Computed values

gaseous InF3(thf), name: trifluoro(tetrahydrofuran)indium
functional: PBE0-D3(BJ)//ωB97X-D3(BJ)
remark: not checked against measurements
vertical IP: 11.19 eV
adiabatic ionisation potential (AIP) for forming the rearranged cation: 9.51 eV
VEA: 0.26 eV
EA_ad (anion is a loosely bound fragment complex): 1.59 eV
vertical electron detachment energy of the weakly bound anionic fragment complex: 3.92 eV

BaHg (Pm-3m), structure optimized with r2SCAN
functional: LAK
average Fermi velocity: 7.23 ×10⁵ m/s

one Zn atom on defect-free freestanding single-layer 1T-PtSe2, adsorption site, 48-atom periodic sheet
functional: r2SCAN+rVV10
ε_HOMO relative to E_vac on the atom's side: -5.28 eV
lowest unoccupied eigenvalue aligned to the electrostatic vacuum potential on the atom's side: -4.15 eV

amorphous SiCN:H with a hydrogen content of 21 at.% (simulation cell Si46N32C26H28), reaction Si-C + NH3 → Si-NH2 + H-C of one molecule with one Si-C bond, at a representative 1.91 Å Si–C bond, with the attacked Si coordinated by 2 N and 2 C, and the leaving C by 4 Si at 98°, 118° and 137° to that bond
functional: transition-state theory on r2SCAN+rVV10
remark: not checked against measurements; the glass is a bond-switching model; this glass's gap and easiest reactions may be those of defects; no tunnelling or back reaction
log₁₀ k (k in s⁻¹, from the reactant complex, 400 °C): -9.5
log₁₀ k_eff (effective rate per bond in s⁻¹, equilibrium with 1 bar gas, 400 °C): -12.6
log₁₀ k (k in s⁻¹, from the reactant complex, 900 °C): -0.7
log₁₀ k_eff (effective rate per bond in s⁻¹, equilibrium with 1 bar gas, 900 °C): -5.1

dissociation of adsorbed cyclo[C(CF3)CHC(CF3)OSiHO] into cyclo[C(CF3)CHC(CF3)OSiO]* and H* on Ir(211)
functional: harmonic transition-state theory on r2SCAN+rVV10//rev-vdW-DF2
remark: the same calculation in rev-vdW-DF2 missed its lab check on barriers; the saddle is mainly another motion than the bond's breaking
log10 of the forward rate constant in s⁻¹ at 200 °C: 9.9
log10 of the forward rate constant in s⁻¹ at 300 °C: 10.4
log10 of the forward rate constant in s⁻¹ at 400 °C: 10.8
log10 of the reverse rate coefficient in s⁻¹ per surface site at 300 °C, for unit coverages of the reacting species: 2.1

Ru(0001)-(1×1)-H with H in all fcc hollows, N atom (in C11H24HfN3, which has no bond to the surface; bonded to 2 C and Hf; one of 2 alike) of reacted HfCp(NMe2)3 (turned into C11H24HfN3 (with H from the slab, with no bond to the surface)), θ = 0.99 nm⁻²
functional: r2SCAN ΔSCF on r2SCAN+rVV10 geometries
remark: not checked against measurements; other products may be lower; the hole is probably overscreened in this small cell; a charge-transfer final state, so the main line may lie higher
chemical shift ΔEb of the N 1s core level, vacuum-referenced by adding the adsorbate-free surface's work function, relative to N bound to 2 C and Hf in an isolated HfCp(NMe2)3 molecule: 1.24 eV
final-state (screening) part of the N 1s shift (relative to N bonded to 2 C and Hf in gaseous HfCp(NMe2)3, after adding the adsorbate-free surface's work function): -1.41 eV

a-In–Ga–Zn–O with cation ratio In:Ga:Zn = 1:4:1, O atom (bonded to 1 In and 2 Ga; to 1 In and 3 Ga without the defect; 3.30 Å from the defect) at interstitial H (charge +1; as a hydroxyl; nearest metals Ga at 2.5 Å, Ga at 2.5 Å, Ga at 2.7 Å, Ga at 2.7 Å and Ga at 2.8 Å)
functional: DFT-r2SCAN
remark: not checked against measurements; a learned potential made the glass; without the cell's charged background, about 0.2 eV higher per unit of positive charge; with the core hole its sign may differ
initial-state contribution to the O 1s binding energy shift from the average over O atoms in the defect-free film: 0.67 eV
ΔEB(O 1s, initial state) with respect to the same site in the defect-free cell: 0.01 eV

Cu (Fm-3m), interstitial-interstitial B–O complex, supercell: 108 sites, separation: 4.26 Å, shared host neighbors: none, Cu neighbors: 6 for B, 6 for O
functional: DFT-r2SCAN
change in relaxation volume upon pair formation: -0.4 Å³
maximum host-atom displacement: 0.23 angstrom
net Bader charge of boron: -0.24 e
nearest B–Cu separation: 1.93 angstrom
net Bader charge of oxygen: -1.14 e
nearest O–Cu separation: 1.97 angstrom

cyclo[CH2CH2CH2CH2CH] adsorbed on Hf/N-terminated HfN(100)
functional: RPBE//rev-vdW-DF2
remark: the same calculation in rev-vdW-DF2 missed its lab check; the program warned about an electronic state
E_f (vs. CH4(g), H2(g)): 4.58 eV

Ca2Rh5B4 (Fmmm), r2SCAN structure, axes a < b < c
functional: DFT-HSE06
resistivity–mean free path product for transport along a, constant-λ approximation: 20.0 ×10⁻¹⁶ Ω m²
ρ₀λ product along b (constant mean free path approximation): 21.5 ×10⁻¹⁶ Ω m²
c-axis ρ₀λ figure of merit in the constant-mean-free-path approximation: 16.6 ×10⁻¹⁶ Ω m²
ρλ product (constant mean free path, from the direction-averaged conductivity): 19.1 ×10⁻¹⁶ Ω m²

pristine α-Al2O3(0001), F atom (bonded to Si, and to Al of the surface; F-Si 1.89 Å, F-surface Al 1.76 Å) of intact adsorbed SiF4, θ = 0.73 nm⁻²
functional: HSE06 ΔSCF on r2SCAN+rVV10 geometries
remark: not checked against measurements; partly dissociated, with a bond stretched by over 18%; a bond of the surface opens
F 1s binding energy shift relative to F bonded to Si in gas-phase SiF4: -2.50 eV

hydroxylated monoclinic HfO2(001) surface (7.6 bridging OH/nm²), adsorbed product of the step O-Hf(NEtMe)3* + H2O → O-Hf(NEtMe)2(OH)* + HNEtMe (earlier: Hf(NEtMe)4 binds at O-H and loses NEtMe as HNEtMe), θ = 0.95 nm⁻²
functional: r2SCAN on r2SCAN+rVV10 geometries
remark: the product may have lower forms
vacuum level (VL) shift due to the adsorbate, referenced to the adsorbate-free surface: -0.39 eV

amorphous Ga-Zn oxide (Ga:Zn = 5:1), Ga atom (with a share of the trapped electrons; neighbours O at 1.81, 1.84, 1.85 and 1.85 Å; nearest metal Ga at 2.80 Å; 2.34 Å from the defect) at an O vacancy (charge 0; the missing O was bonded to 2 Ga and 2 Zn; nearest metals Zn at 1.6 Å, Ga at 1.6 Å, Zn at 2.2 Å, Ga at 2.3 Å and Ga at 3.2 Å)
functional: LAK ΔSCF on r2SCAN geometries
remark: not checked against measurements; a learned potential made the glass
XPS chemical shift ΔEb of the Ga 2p level relative to its mean in the defect-free film: 0.30 eV

gaseous SiH2MeCl, name: chloro(methyl)silane
functional: ωB97X-D3(BJ)
Hirshfeld partial charge on silicon: 0.34 e
Hirshfeld charge on each terminal H atom bonded to the central Si: -0.07 e
Hirshfeld charge on the CH₃ ligand: -0.06 e
Hirshfeld partial charge on chlorine: -0.14 e

the reaction cyclo[CH(SiCl)CHCHCHCH]* → cyclo[CH(Si)CHCHCHCH]* + Cl* on Ni/Si-terminated NiSi(010) (axes b < a < c)
functional: harmonic transition-state theory on rev-vdW-DF2
remark: this method missed its lab check on barriers; a lower minimum than the products' lies just after the saddle
log10 of the reverse rate coefficient in s⁻¹ per surface site at 300 °C, for unit coverages of the reacting species: 12.3

intermediate in the gas-phase ligand-exchange reaction Rh(CH2CHCH2)3 + Al(CH3)2Cl → Rh(CH2CHCH2)2Cl + Al(CH2CHCH2)(CH3)2, total spin 0, having both the existing and the new bonds
functional: PBE0-D3(BJ)//ωB97X-D3(BJ)
remark: not checked against measurements
H_rel (298 K, separated reactants as zero): -45.8 kJ/mol

(100) germanium with a 2×1 dimer reconstruction and every dimer atom singly H-terminated, etch step (*Ge)GeF3 + HF(g) → *GeH + GeF4(g) (HF breaking the last Ge-Ge back bond; once the site has reacted with 2 HF), periodic slab with a lateral area of 1.28 nm²
functional: r2SCAN+rVV10
remark: not checked against measurements; may include the relief of strain in an etched pit
overall reaction energy (isolated reactants to isolated products): 0.48 eV
ΔE (separated reactants → adsorbed products): 0.39 eV
desorption energy of the gas-phase product: 0.09 eV

amorphous SiO2 surface bearing 4.1 OH groups per nm², reaction O-H* + HfCp(NMe2)3 → O-Hf(C5H5)(NMe2)2* + HNMe2 (HfCp(NMe2)3 = (cyclopentadienyl)tris(dimethylamido)hafnium) at a full inhibitor layer of (dimethylamino)trimethylsilane (bound by SiMe3(NMe2) + H* → SiC3H9* + C2H7N; 2.8 per nm²), less one molecule per cell,, at a gas pressure of 10 Pa, in a 1.45 nm² simulation cell
functional: transition-state theory on rev-vdW-DF2//r2SCAN+rVV10
remark: not checked against measurements; one patch of a glass that a learned potential made; the slab has a lower form; with estimated vibrations
common logarithm of the net per-site reaction rate in s⁻¹ at 150 °C, competition from other reactions ignored: 1.0
common logarithm of the net per-site reaction rate in s⁻¹ at 250 °C, competition from other reactions ignored: 0.1
common logarithm of the net per-site reaction rate in s⁻¹ at 350 °C, competition from other reactions ignored: -0.5

amorphous ZrO2 on amorphous Al2O3, mean line of the regular O atoms inside the amorphous ZrO2 in a stack
functional: PBEsol on HSE06 geometries
remark: one small model of the interface
atom-to-atom standard deviation σ of the O 1s chemical shift (initial state): 0.19 eV

MgO, niobium dopant on a magnesium site, neutral defect with 3 unpaired electrons, concentration 1 × 10²⁰ cm⁻³
functional: PBEsol (partly with r2SCAN force constants) + T-matrix and Boltzmann transport
remark: the same calculation in r2SCAN missed its lab check; leaves out scattering by the defect's spin or reorientation
average phonon-defect relaxation rate 1/τ at 2 THz, force-constant change only: 0.29 ns⁻¹
average phonon-defect relaxation rate 1/τ at 3 THz, force-constant change only: 1.4 ns⁻¹
average phonon-defect relaxation rate 1/τ at 4 THz, force-constant change only: 4.2 ns⁻¹
average phonon-defect relaxation rate 1/τ at 6 THz, force-constant change only: 18 ns⁻¹
average phonon-defect relaxation rate 1/τ at 8 THz, force-constant change only: 44 ns⁻¹
average phonon-defect relaxation rate 1/τ at 12 THz, force-constant change only: 120 ns⁻¹

gaseous Te(SH)2, name: bis(sulfanyl)tellurium
functional: binary-encounter-Bethe (BEB) theory on Hartree-Fock orbitals with an ωB97M-V threshold
remark: not checked against measurements
electron-impact ionisation rate coefficient for Maxwellian electrons at kT = 2 eV: 7.2e-16 m³/s
electron-impact ionisation rate coefficient for Maxwellian electrons at kT = 3 eV: 4.9e-15 m³/s
electron-impact ionisation rate coefficient for Maxwellian electrons at kT = 5 eV: 2.6e-14 m³/s
electron-impact ionisation rate coefficient for Maxwellian electrons at kT = 10 eV: 1.1e-13 m³/s

tetragonal (P42/nmc) ZrO2 with Y on 12.5% of the cation sites and compensating vacancies on 3.12% of the O sites, clamped to the polar phase's (111) plane at -2% biaxial strain, in its own lowest orientation, one quasi-random Zr28Y4O62 cell
functional: DFT-r2SCAN
remark: the same calculation in r2SCAN+rVV10 missed its lab check; the tetragonal cell is distorted, and is tetragonal only on average
mean strain-clamped static permittivity, electronic plus ionic: 34.3
clamped static out-of-plane κ for a fourfold axis about 55° to the film normal: 38.8
minimum principal value of the static relative permittivity tensor at fixed strain: 27.5
intermediate principal static κ at fixed strain: 35.3
maximum principal static dielectric constant, strain-clamped: 40.1

polar orthorhombic (Pca21) HfO2 with Te on 3.12% of the cation sites, stress-free, one quasi-random Hf31TeO64 cell
functional: r2SCAN+rVV10
remark: not checked against measurements
isotropic aggregate bulk modulus, (KV + KR)/2: 225 GPa
shear modulus G (VRH): 119 GPa

gas-phase reaction Rh2Cl2(PF3)4 → 2 RhCl(PF3)2
functional: optB88-vdW//PBE0-D3(BJ)
remark: not checked against measurements
dissociation enthalpy ΔH_diss at 298 K: 208.3 kJ/mol